Computed values

With B3LYP-D4/C-PCM, we obtain for the second transition state in the aqueous cleavage of the Si-O bond of Si(OH)F2-OH by HF (3 further explicit waters, etchant at 1 mol/L, associative path; at this point: H transfer) a Si–O_LG distance (LG: leaving group) of 1.698 Å and a magnitude of the imaginary wavenumber of 396 cm^-1.
Calculations on the second transition state in the aqueous cleavage of the Si-O bond of Si(CH3)(OH)2-OSiH3 (a cluster model of a low-k organosilicate) by HF with HCl (3 further explicit waters, etchant at 1 mol/L, its parts already together, associative path; at this point: H transfer) with B3LYP-D4/C-PCM yield a Si–O_LG distance (LG: leaving group) of 1.880 Å and a magnitude of the imaginary wavenumber of 433 cm^-1.
With ωB97X-D3(BJ), we obtain for the transition state of the gas-phase reaction Si(CH3)3(OCH3) + SiF(OH)(OSiH3)2 → Si(CH3)3(OSiF(OSiH3)2) + CH3OH (singlet path; second reactant: a molecular model of a silanol beside a fluoride; surface modeled: silica) a length of the breaking Si–O bond of 1.88 Å, a Mayer bond index of the breaking Si···O bond of 0.68, a length of the breaking H–O bond of 1.46 Å, a Mayer bond index of the breaking H···O bond of 0.18, a d(Si–O) of the forming bond of 2.07 Å and a Mayer bond order of the forming Si-O bond of 0.49.
Calculations on the second intermediate in the aqueous cleavage of the Si-O bond of Si(OSiH3)(OH)2-OSiH3 (a cluster model of SiO2) by two HF (3 further explicit waters, etchant at 1 mol/L, its parts already together, associative path; at this point: adduct) with B3LYP-D4/C-PCM yield a Si–O_LG distance (LG: leaving group) of 1.860 Å, a new Si–F bond length of 1.704 Å and an angle between the newly bound group and the leaving group at the reaction center of 179 degrees.